| Compound | System | Theory | Remark | Incremental reaction energy per added molecule (2.33 → 3.11 nm⁻², negative if exothermic) [eV] |
|---|---|---|---|---|
| rutile SnO₂, clean (110) surface | ordered monolayer of the carboxylic acid C13H10O2 (R-COOH → RCOO* + H*, R = biphenyl-4-yl, H* on a surface anion) | r2SCAN+rVV10 on rev-vdW-DF2 geometries | not checked against measurements; sensitive to the slab's thickness; a small difference, which magnifies errors | -2.7 |